Task: estimate the HSE06 hybrid DFT result for a neutral C interstitial in NbIr2Rh [P4/mmm] (32-atom cell, from the pure elements) (remark: doubtful: it includes the strain energy of another functional's geometry).
Answer: E_form 1.5 eV

Q: What does DFT (PBEsol) give for CrW2TiN2(110) [P4mm] (film thickness 8.4 Å)?
A: The density of electronic states g(E) within roughly 0.2 eV on either side of the Fermi level is 0.453 states/eV per atom.

Task: estimate the DFT-LDA result for HgCu2GeSSe3(010) [Cm] (film thickness 4.0 Å).
Answer: ionisation energy 5.7 eV

Task: estimate the MS0 result for Sc5Sb3S [P63/mcm].
Answer: density of electronic states g(E) within roughly 0.4 eV on either side of the Fermi level 0.658 states/eV per atom

Q: What does r2SCAN meta-GGA give for Zn2Hg2CdSe5(11-20) [R3m] (film thickness 4.2 Å)?
A: The γ_surf is 0.2 J/m2.

Q: What does PBEsol+D3 give for LiCsCl2(001) [P4/nmm] (film thickness 9.4 Å)?
A: The conduction band minimum below the vacuum level is 1.1 eV.

Q: What does r2SCAN+rVV10 give for a Tl-on-In substitution (site 1 of 2) in In3Sc2YSe6 [C2/m] (1 of 9 replaced)?
A: The calculated width of the largest electronic gap close to E_F is 0.602 eV and the calculated ε(lowest unoccupied) − ε(highest occupied) is 0.602 eV.

Task: estimate the DFT (PBEsol) result for MnCaOS(100) [Cmc21] (film thickness 7.5 Å) (remark: not the ground state).
Answer: magnetization M 1.2 μB per atom

Q: What does r2SCAN meta-GGA give for a Mg-on-Ni substitution (site 1 of 2) in Ni4SrO8 [R-3m] (Mg doping level: 6.25%)?
A: The density of electronic states g(E) within roughly 0.4 eV on either side of the Fermi level is 0.427 states/eV per atom, the spin polarization ratio near the Fermi energy is 59.41 %, the total spin moment m_s of the cell is 5.999 μB and the largest on-site spin moment is 1.259 μB.

Q: What does r2SCAN meta-GGA give for a Sb-on-N substitution (site 4 of 6) in AlB2N3 [Pm] (1 of 36 replaced)?
A: The lattice parameter a is 4.983 angstrom, the cell length b is 2.751 angstrom, the length of lattice vector c is 6.722 angstrom, the mean dopant-site bond length (CN = 4) is 2.148 angstrom and the atomic volume change ΔΩ/Ω_0 is 4.690 %.

Task: estimate the HSE06 hybrid DFT result for the (010) surface of Na2ZnPH [P21/m] (9.9 Å film).
Answer: ionisation energy 4.5 eV

Q: What does HSE06 hybrid DFT give for SrCaSnPbTe4 [P2/m]?
A: The lattice parameter a is 7.961 angstrom, the cell length b is 4.592 angstrom, the length of lattice vector c is 8.004 angstrom, the density is 5.796 g/cm3, the average nearest-neighbor distance is 3.227 angstrom and the mean Sn–neighbor distance (6 nearest neighbors) is 3.201 angstrom.

Task: estimate the HSE06 hybrid DFT result for Al4InP3Sb2(11-20) [R3m] (film thickness 8.2 Å).
Answer: γ_surf 0.6 J/m2

Task: estimate the MS-B86bl result for a neutral vacancy on the H sublattice (site 1 of 5) in Engel's salt (KMgH9C2O10) (46-atom supercell, referenced to the pure elements) (remark: doubtful: it includes the strain energy of another functional's geometry).
Answer: E_form 2.2 eV

Task: estimate the HSE06 hybrid DFT result for TlYGeBr6(11-20) [P312] (film thickness 14.4 Å).
Answer: calculated VBM–CBM gap 4.3 eV

Q: What does HSE06 hybrid DFT give for the (010) surface of Tl3SeF [P21/m] (6.3 Å film)?
A: The ionisation energy is 4.6 eV.

Task: estimate the r2SCAN+D3(BJ) result for a sheet of NbMoSe3Te [Pmn21] (1 layer).
Answer: calculated VBM–CBM gap 0.0 eV

Q: What does DFT (PBEsol) give for a Li-on-vanadium substitution in V2Ni3O8 [Cmce] (1 of 4 replaced)?
A: The energy of substitution is 5.1 eV.

Task: estimate the HSE06 hybrid DFT result for Nb2Ta3 [I4/mmm].
Answer: density of electronic states g(E) within roughly 0.4 eV on either side of the Fermi level 1.133 states/eV per atom

Task: estimate the DSH result for a P-on-O substitution (site 2 of 4) in In3Cu4ScO8 [P2/m] (1 of 16 replaced).
Answer: calculated width of the largest electronic gap close to E_F 0.862 eV, calculated ε(lowest unoccupied) − ε(highest occupied) 0.862 eV, total spin moment m_s of the cell 1 μB and largest on-site spin moment 0.691 μB

Task: estimate the r2SCAN meta-GGA result for Bi2PtRbCs [Cmcm].
Answer: conduction-band effective mass 0.25 m_e

Q: What does DFT-LDA give for Ir2UGe2(100) [P4/nmm] (film thickness 8.3 Å) (remark: not the ground state)?
A: The electron work function is 4.5 eV.

Task: estimate the PBEsol+SOC result for GdRbTe4(100) [P4/nbm] (film thickness 10.1 Å).
Answer: magnetization M 1.2 μB per atom

Q: What does MACE-MPA-0 (machine-learned potential) give for the (100) surface of Rh2InSn [I4/mmm] (4.4 Å film) (remark: doubtful)?
A: The γ_surf is 0.8 J/m2.